DFT results

CaCu5-type YNi5, substitutional hafnium impurity at the yttrium site (Hf_Y), 1 of 6 replaced by DFT (r2SCAN) (remark: doubtful) → net spin magnetisation per cell 10.24 μB
Ga6N5P (space group Cm), neutral Ga vacancy (site 2 of 6), 24-atom cell by DFT (r2SCAN) (remark: doubtful: the moment doesn't fit the electron count, so bands are partly filled on this k-mesh) → net spin magnetisation per cell 2.123 μB, maximum atom-resolved spin moment 0.527 μB
orthorhombic Ba2SnO4 (space group Pbam), substitutional indium impurity at the tin site (In_Sn), 1 of 4 replaced by optB88-vdW (remark: doubtful: the moment doesn't fit the electron count, so bands are partly filled on this k-mesh) → net spin magnetisation per cell 0.778 μB, maximum atom-resolved spin moment 0.112 μB
monoclinic Ge3Si3N8 (space group C2), substitutional oxygen impurity at the nitrogen site (O_N) (site 1 of 4), 6.25% O doping by DFT (PBEsol) (remark: doubtful) → net spin magnetisation per cell 1 μB
Cu3Sn4O12 (space group Im-3), Ge substituting for Sn, 12.5% Ge by hybrid DFT (HSE06) → net spin magnetisation per cell 2 μB, maximum atom-resolved spin moment 0.356 μB
monoclinic Sc3Ga2AlN6 (space group Cm), neutral scandium vacancy defect (Vac_Sc) (site 1 of 3), 36-site supercell by r²SCAN+rVV10 → net spin magnetisation per cell 2.999 μB, maximum atom-resolved spin moment 0.631 μB
trigonal WMoSTe3 (space group P3m1), neutral molybdenum vacancy defect (Vac_Mo), 24-site supercell by rVV10 (remark: doubtful) → net spin magnetisation per cell 0.375 μB, maximum atom-resolved spin moment 0.056 μB
Li2TaNbO6 (space group R3), Pb substituting for Li (site 1 of 2), 1 in 8 by DFT (PBE) (remark: doubtful) → net spin magnetisation per cell 0.180 μB, maximum atom-resolved spin moment 0.034 μB
monoclinic GeSi2 (space group C2/m), neutral silicon vacancy defect (Vac_Si) (next to 2 Ge and 2 Si), 36-site supercell by RPBE (remark: doubtful) → net spin magnetisation per cell 0.266 μB, maximum atom-resolved spin moment 0.052 μB
trigonal Ti2Si3C5 (space group P3m1), substitutional niobium impurity at the titanium site (Nb_Ti) (site 1 of 2), 25% Nb doping by DFT (LDA) (remark: doubtful) → net spin magnetisation per cell 0.496 μB, maximum atom-resolved spin moment 0.236 μB
CdZrN2 (space group R-3m), neutral Cd vacancy, 28-atom cell by DFT (PBEsol) (remark: doubtful) → net spin magnetisation per cell 0.496 μB, maximum atom-resolved spin moment 0.034 μB
tetragonal Al3PAs2 (space group I-4m2), neutral arsenic vacancy defect (Vac_As), 54-site supercell by DFT (PBEsol) (remark: doubtful: the moment doesn't fit the electron count, so bands are partly filled on this k-mesh) → net spin magnetisation per cell 0.553 μB, maximum atom-resolved spin moment 0.022 μB
orthorhombic Li2S (space group Immm), neutral lithium vacancy defect (Vac_Li), 24-atom simulation cell, +3.6% equibiaxial strain parallel to (110) by DFT (PBEsol) (remark: doubtful) → net spin magnetisation per cell 0.322 μB, maximum atom-resolved spin moment 0.047 μB
orthorhombic Zn2SSe (space group C222), neutral zinc vacancy defect (Vac_Zn), in-plane biaxial strain of +0.75%, (110) orientation (pseudocubic {100}), 32-atom simulation cell by rSCAN (remark: doubtful: the moment doesn't fit the electron count, so bands are partly filled on this k-mesh) → net spin magnetisation per cell 0.889 μB, maximum atom-resolved spin moment 0.141 μB
rhombohedral Li2MgMn3O8 (space group R-3m), neutral hydrogen in an interstitial position (H_i), 28-site supercell by vdW-DF → net spin magnetisation per cell 17 μB, maximum atom-resolved spin moment 2.697 μB
K2Sb2Al2O7 (space group P-3m1), Pb substituting for Sb, 1 in 4 by DFT (PBE) → net spin magnetisation per cell 1 μB, maximum atom-resolved spin moment 0.168 μB